1. fluorinated monoclinic HfO2(-111) surface at a F coverage of 18.3 nm⁻², ligand transfer F* + SiCl(CH3)3 → Cl* + SiF(CH3)3, which hands Cl to a top Hf atom (originally bonded to 5 F and 3 O), 1.31 nm² supercell: transition-state theory on ωB97M-V//r2SCAN+rVV10 (remark: r2SCAN+rVV10 missed its lab check on barriers; a lower path may exist; a surface atom is also pulled from its site; the starting site has a lower form; the surface is metastable, as it has a lower form) log10 of the rate per empty site in s⁻¹ for gas-phase reactant at 1 Torr crossing the barrier at 150 °C -11.2, log10 of the rate per empty site in s⁻¹ for gas-phase reactant at 1 Torr crossing the barrier at 250 °C -9.1, log10 of the rate per empty site in s⁻¹ for gas-phase reactant at 1 Torr crossing the barrier at 350 °C -7.6, log10 k (k in s⁻¹) at 150 °C, starting from the adsorbed state -6.4, log10 k (k in s⁻¹) at 250 °C, starting from the adsorbed state -3.0, log10 k (k in s⁻¹) at 350 °C, starting from the adsorbed state -0.7
2. AlAs (F-43m) with C on 1.56% of the As sites (3.4×10²⁰ cm⁻³), periodic array of neutral dopants, at the undoped r2SCAN lattice, no spin-orbit coupling: LAK on r2SCAN geometries (remark: not checked against measurements) distance of the Fermi level below the top of the valence band when as many holes are added to the undoped host's rigid bands 0.092 eV, Fermi-level DOS of the undoped crystal in the rigid-band approximation (RBA) at the same hole density p 5.5e+21 per eV per cm³
3. reaction Rh(EtCp)(cod)* → Rh(cyclo[C(CHCH3)CHCHCHCH])(cod)* + H* on Rh(211) precovered with 11.2 H per nm², 1.78 nm² cell, cod: 1,5-cyclooctadiene: harmonic transition-state theory on RPBE//rev-vdW-DF2 (remark: may be too fast, as any rise to the separated fragments isn't counted) log10 of the unblocked reaction probability per gas-surface encounter at 300 °C (no blocking by the layer) -22.0
4. rearranged amorphous SiO2 with free OH groups after adsorption of 0.7 HCl/nm², 1.45 nm² supercell: RPBE//r2SCAN+rVV10 (remark: a rebuilt layer, which a real surface needn't reach; one patch of a glass that a learned potential made) change in the vacuum level from the unmodified surface, with potentials aligned deep in the slab 0.04 eV
5. a-In–Ga–Zn–O with cation ratio In:Ga:Zn = 10:1:1, In atom (bonded to 6 O at 2.12 to 2.27 Å), quenched structure 6, no defects: r2SCAN with semicore states (remark: such values missed their lab check, which had only other elements; a learned potential made the glass) C_Q (e²qQ/h) of ¹¹⁵In 207 MHz
6. theta-Al2O3 in C2/m, N on O's site next to a vacancy of Al, charge +3, spin 1/2, on the Al site with 4 O at a mean 1.77 Å and the O site with 3 Al at a mean 1.83 Å, about Cs symmetry: PBEsol on HSE06 geometries total net spin on aluminum atoms 0.03 electrons, total net spin on nitrogen atoms 0.44 electrons, total net spin on oxygen atoms 0.53 electrons
7. adsorbed N2H4 on Ru(0001) bearing 1.3 preadsorbed 1,5-cyclooctadiene (cod) molecules per nm², 1.59 nm² cell, cod: 1,5-cyclooctadiene: rev-vdW-DF2 (remark: this method missed its lab check on clean surfaces) binding energy to the surface (negative if bound) -1.33 eV
8. otherwise H-saturated Si(111) surface, band of the Si-H stretch of SiH bonded to three Si (2 modes per cell) beside the reacting site before the step SiH2Cl2(g) → SiHCl2* + H* (at two neighbouring top atoms (bare Si and bare Si)), 1.2 nm² surface cell: rev-vdW-DF2 intensity-weighted band center in the harmonic approximation 2072 cm⁻¹
9. the reaction RuCl2(CO)3* + Al* → RuCl(CO)3* + AlCl* on Al/Ru-terminated RuAl(110): rev-vdW-DF2 (remark: this method missed its lab check) energy barrier measured from the isolated adsorbed reactants 0.44 eV
10. non-crystalline In-Zn oxide of metal composition In:Zn = 1:3, Zn atom (neighbours O at 1.90, 2.01 and 2.05 Å; H at 1.62 Å; nearest metal Zn at 2.97 Å; 1.62 Å from the defect) at an O vacancy holding one H (charge -1; as H on metal; the missing O was bonded to 2 In and 1 Zn; nearest metals Zn at 1.9 Å, In at 2.1 Å, In at 2.2 Å, Zn at 2.6 Å and Zn at 2.9 Å): LAK ΔSCF on r2SCAN geometries (remark: not checked against measurements; a learned potential made the glass; it may ionize in a larger cell; metals trap two of the electrons, and in HSE06 such forms are almost never as stable as charge +1; without the cell's charged background, about 0.2 eV higher per unit of positive charge) Zn 2p BE shift vs. mean Zn BE of the defect-free film -0.12 eV
11. non-crystalline Ga-Zn oxide of metal composition Ga:Zn = 5:1, Ga atom (neighbours O at 1.83, 1.85 and 1.90 Å; H at 1.56 Å; nearest metal Ga at 2.94 Å; 1.56 Å from the defect) at an O vacancy holding one H (charge +1; as H on metal; the missing O was bonded to 2 Ga and 1 Zn; nearest metals Ga at 1.7 Å, Zn at 2.0 Å, Ga at 2.5 Å, Ga at 2.8 Å and Ga at 3.2 Å): HSE06 on r2SCAN geometries (remark: such values missed their lab check; a learned potential made the glass; the sign means little, as η is near 1) nuclear quadrupole coupling constant C_Q of ⁷¹Ga -16.4 MHz, EFG tensor asymmetry 0.94
12. MoO3 adsorbed on Mo(111), supercell area of 1.2 nm²: RPBE//rev-vdW-DF2 (remark: not checked against measurements) mean adsorption energy per adsorbate at 0.8 per nm² (negative values mean binding) -6.56 eV, mean adsorption energy per adsorbate at 1.7 per nm² (negative values mean binding) -6.30 eV, mean adsorption energy per adsorbate at 2.5 per nm² (negative values mean binding) -5.94 eV, mean adsorption energy per adsorbate at 3.3 per nm² (negative values mean binding) -5.55 eV, mean adsorption energy per adsorbate at 4.2 per nm² (negative values mean binding) -5.03 eV
13. clean Pt(111), surface Pt atom (bonded to 9 Pt, and to Al of the adsorbate; 0.1 Å above the adsorbate-free surface's top heavy atom; one of 3 alike) beside reacted AlMe3 (split into CH3Al (on Pt) and 2 × CH3 (on Pt)), θ = 0.94 nm⁻²: r2SCAN ΔSCF on r2SCAN+rVV10 geometries (remark: its lab check passed, but had no case like this; other products may be lower) Pt 4f7/2 binding energy (referenced to the Fermi level, calibrated to one measured line) 71.11 eV, E_B(Pt 4f7/2) − E_B(substrate Pt 4f7/2) 0.05 eV, initial-state contribution to the Pt 4f7/2 core-level shift relative to the substrate peak -0.29 eV, final-state contribution to the Pt 4f7/2 core-level shift relative to the substrate peak 0.34 eV
14. 4H-SiC in P63mc, Ni on Si's site, 4H polytype, hexagonal (h) Si site, charge -2, 2 unpaired electrons, no free-carrier scattering, 1e20 defects/cm³: HSE06 (partly with r2SCAN force constants) + T-matrix and Boltzmann transport (remark: the same calculation in r2SCAN missed its lab check on dopants that give free carriers; leaves out scattering by the defect's spin or reorientation; from a small supercell, whose images affect the defect strongly) ⟨τ_ph-def⁻¹⟩ at 2 THz (mass difference only) 0.093 ns⁻¹, ⟨τ_ph-def⁻¹⟩ at 3 THz (mass difference only) 0.55 ns⁻¹, ⟨τ_ph-def⁻¹⟩ at 4 THz (mass difference only) 2.2 ns⁻¹, ⟨τ_ph-def⁻¹⟩ at 6 THz (mass difference only) 29 ns⁻¹, ⟨τ_ph-def⁻¹⟩ at 8 THz (mass difference only) 110 ns⁻¹, ⟨τ_ph-def⁻¹⟩ at 12 THz (mass difference only) 48 ns⁻¹
15. Ru at the coincidence interface of Ir(111) with Al-terminated α-Al2O3(0001), one solute atom per 0.77 nm², matched at 3:1 surface cells, rotated by 30°, Al2O3 strained by -1.1% and -1.1%: RPBE (remark: not checked against measurements; an idealized interface, with no sites tried inside the Al2O3; the cell's two interfaces act on each other across the thin layer) minimum segregation energy over all sites, relative to a substitutional site in bulk Ir (negative if bound) -0.10 eV
16. wurtzite aluminum nitride in P6_3mc, No. 186, Ge on the Al site complexed with Ti on the Al site (Ge_Al–Ti_Al), most favourable atomic arrangement for each defect charge: HSE06 (remark: the pair may not be bound; its two charges lie on unlike sites or axes; not checked against measurements) (+2/+1) charge transition level above the VBM at -1.5% hydrostatic volume change 2.923 eV, (+2/+1) charge transition level above the VBM at +1.5% hydrostatic volume change 2.865 eV, defect level E(+2/+1) − E_v, (001) biaxial strain of -2% 3.140 eV, defect level E(+2/+1) − E_v, (001) biaxial strain of +2% 2.641 eV, CTL (+2/+1) from the valence band edge at -1% strain, [100] uniaxial loading, most favourable orientation 2.941 eV, CTL (+2/+1) from the valence band edge at +1% strain, [100] uniaxial loading, most favourable orientation 2.841 eV
17. a single Fe adatom on monolayer 1T-PtSe2: HSE06+D3(BJ)//r2SCAN+rVV10 (remark: the same calculation in r2SCAN+rVV10 missed its lab check on metal adatoms; the program warned about an electronic state; may depend on the cell and k-mesh) E_b of the adatom relative to the free atom (negative = bound) -1.580 eV
18. Co in Fm-3m, in shear on (111) along [1-10], other stresses relaxed: RPBE Cauchy shear stress at 1.4% shear strain 1.00 GPa, Cauchy shear stress at 3.5% shear strain 2.39 GPa, Cauchy shear stress at 7% shear strain 4.06 GPa, Cauchy shear stress at 10.5% shear strain 4.69 GPa, Cauchy shear stress at 11.4% shear strain 4.75 GPa, Cauchy shear stress at 12.2% shear strain 4.80 GPa
19. cadmium selenide in F-43m, No. 216, shear plane (111), shear direction [1-10], remaining stresses zero: r2SCAN ε_⊥ (normal to the slip plane) at shear strain γ = 1.4% 0.0 %, ε_⊥ (normal to the slip plane) at shear strain γ = 3.5% 0.0 %, ε_⊥ (normal to the slip plane) at shear strain γ = 7% 0.0 %, ε_⊥ (normal to the slip plane) at shear strain γ = 10.5% -0.1 %, ε_⊥ (normal to the slip plane) at shear strain γ = 14% -0.3 %, ε_⊥ (normal to the slip plane) at shear strain γ = 17.5% -0.6 %
20. a shorted capacitor of wurtzite Ga0.67Sc0.33N (0001) between C-ended TaC(111) electrodes, 8 cation planes thick, ordered alloy with zigzag chains of the rarer cation, rock-salt TaC strained to fit the film, abrupt single-domain model: LDA on r2SCAN+rVV10 geometries (remark: the same calculation in r2SCAN+rVV10 missed its lab check; includes any change in the interface's bonding) change in electron Schottky barrier height on polarization reversal (P away from minus toward the electrode) -0.27 eV
21. bare GaAs(110), surface As atom (bonded to 3 Ga, and to Al of the adsorbate; 0.2 Å below the adsorbate-free surface's top heavy atom) beside intact adsorbed AlEt3, coverage 0.74 per nm²: r2SCAN+rVV10 (remark: partly dissociated, with a bond stretched by over 18%) shortest As–Ga bond length 2.43 Å, distance from As to its farthest bonded Ga neighbor 2.50 Å, substrate–adsorbate bond distance d(As–Al) 2.52 Å
22. wurtzite AlN with In on 16.7% of the cation sites and La on 16.7% of the cation sites, stress-free, one quasi-random Al32In8La8N48 cell, single domain: r2SCAN (remark: the same calculation in r2SCAN+rVV10 missed its lab check) piezoelectric coefficient d33 6.4 pm/V, piezoelectric coefficient d31 -3.2 pm/V, piezoelectric coefficient d15 -7.0 pm/V, film piezoelectric modulus d33,f under substrate clamping, along c 4.19 pm/V
23. C2H4/RhAl(110) adsorption system (Al/Rh-terminated, 4.0 Al(CH3)/nm² preadsorbed), supercell area of 1.01 nm²: r2SCAN+rVV10//rev-vdW-DF2 (remark: the same calculation in rev-vdW-DF2 missed its lab check on clean surfaces; the layer rearranges into a lower form than its reference) binding energy to the surface (negative if bound) -1.21 eV, weakening of adsorption relative to the clean surface (positive if weaker) 0.07 eV
24. otherwise clean silicon (001)-(2×1) surface whose top atomic layer is germanium, reaction PHC(CH3)3* → PC(CH3)3* + H* (decomposition of an adsorbed fragment; the group's H moves to a surface Ge atom that is three or more bonds from its site, and its P atom bonds to a surface Ge atom that is two bonds from its site) at the two atoms of one dimer (Ge-PHC(CH3)3 and Ge-H), 2.36 nm² supercell: RPBE//r2SCAN+rVV10 (remark: not checked against measurements) reaction energy to the product at the most stable site found -0.09 eV
25. reaction ScCp3* → ScCp2* + (Cp)* on Al/Sc-terminated Al3Sc(111) precovered with 6.9 CH3 per nm², supercell area of 2.03 nm²: harmonic transition-state theory on rev-vdW-DF2 (remark: this method missed its lab check on clean surfaces' barriers; the surface itself rearranges; the layer rearranges into a higher form than its reference, and a lower one may exist; only an estimate, as no saddle converged; may be too fast, as any rise to the separated fragments isn't counted) decadic logarithm of the forward rate coefficient in s⁻¹ at 200 °C 3.6, decadic logarithm of the forward rate coefficient in s⁻¹ at 300 °C 5.0, decadic logarithm of the forward rate coefficient in s⁻¹ at 400 °C 6.0
26. V_N near the SiO2/Al0.25Ga0.75N interface on the polar faces of Al0.25Ga0.75N, 0.7 Å into the Al0.25Ga0.75N from interface 2, the N face, (000-1), of Al0.25Ga0.75N against SiO2, at a site bonded to 1 Al + 2 Ga + 1 Si: TASK (remark: one site in one model; the defect moves or rebonds away from this site; includes a wider rearrangement of the stack; the same calculation in HSE06 missed its lab check) ε(+3/+1) − E_VBM, Al0.25Ga0.75N 1.08 eV
27. amorphous In-Ga oxide (In:Ga = 1:2), O atom (bonded to 3 Ga; 3.91 Å from the defect) at interstitial H (charge -1; as a hydroxyl; nearest metals Ga at 2.3 Å, Ga at 2.5 Å, In at 2.5 Å, Ga at 2.9 Å and In at 3.0 Å): HSE06 on r2SCAN geometries (remark: such values missed their lab check; a learned potential made the glass; metals trap two of the electrons, and in HSE06 such forms are almost never as stable as charge +1; includes a lasting rearrangement of the glass) ¹⁷O quadrupolar coupling constant C_Q 6.03 MHz
28. α-aluminum fluoride in R-3c, No. 167, Ar interstitial (Ar_i), chemical potentials referenced to the elemental phases: rev-vdW-DF2 with HSE06 band edges (remark: a lower state may be missing; not checked against measurements) energy of defect formation with the Fermi level at the gap centre 3.71 eV, equilibrium charge state for a mid-gap Fermi level 0.00 e
29. gas-phase dissociative ionization e⁻ + VO(OEt)3 → VO(OEt)2⁺ + OEt + 2 e⁻: ωB97M-V//ωB97X-D3(BJ) (remark: not checked against measurements; a structure keeps a stray imaginary mode) thermochemical threshold E_th(0 K) 11.50 eV
30. a-In–Ga–Zn–O with cation ratio In:Ga:Zn = 3:2:1, O atom (neighbours Ga at 1.85 Å (which has 4 O), In at 2.07 Å (4 O), In at 2.22 Å (5 O); 2.97 Å from the defect) at an O vacancy holding one H (charge 0; as H on metal; the missing O was bonded to 4 In; nearest metals In at 2.1 Å, In at 2.1 Å, In at 2.1 Å, In at 2.6 Å and In at 2.9 Å): LAK on r2SCAN geometries (remark: not checked against measurements; a learned potential made the glass; it may ionize in a larger cell; this form is never the stable one in HSE06) A_iso(¹⁷O) -20.1 MHz, principal ¹⁷O hyperfine coupling constant of smallest magnitude -10.7 MHz, ¹⁷O hyperfine tensor eigenvalue of second-largest magnitude -10.8 MHz, ¹⁷O HFC tensor principal value of greatest magnitude -38.9 MHz
31. 2H-MoTe2 (P63/mmc) with Nb on 4.17% of the Mo sites (5.4×10²⁰ cm⁻³), bulk layered crystal, periodic array of neutral dopants, at the undoped r2SCAN+rVV10 lattice, no spin-orbit coupling: LAK on r2SCAN+rVV10 geometries (remark: the same calculation in HSE06 missed its lab check) optical mass for E ∥ c in the rigid-band model of the undoped crystal at matched hole density 1.98 m_0, Drude optical mass transverse to c for the rigid valence bands of the undoped host with the same number of holes 0.984 m_0
32. yttrium interstitial in amorphous Ni50Ta50, initial guess: largest voids, structure relaxed, mean across sites: r2SCAN (remark: a learned potential made the glass) Y Bader charge in the transition state for the lowest-barrier migration hop 1.33 e, V_B(Y) at the TS of the lowest-E_a hop 13.9 Å^3, μ(Y) at the saddle point, lowest-barrier hop 0 μB, nearest-neighbor distance of Y at the saddle point of the lowest-barrier hop 2.54 Å